DFT results

With r²SCAN, we obtain for Ti₂SnO₆ (titanium tin oxide) [No. 14] a shear modulus G of 91 GPa and a Young modulus of 231 GPa.
With r²SCAN, we obtain for KNi₄Al₂As₂ (potassium nickel aluminum arsenide) [No. 123] a shear modulus G of 35 GPa and a Young modulus of 87 GPa.
With r²SCAN, we obtain for beta1-K₂ThF₆ a shear modulus G of 22 GPa and a Young modulus of 57 GPa.
Calculations on LaH3 [Fm-3m] with r²SCAN yield a shear modulus G of 33.1 GPa and a Young modulus of 87 GPa.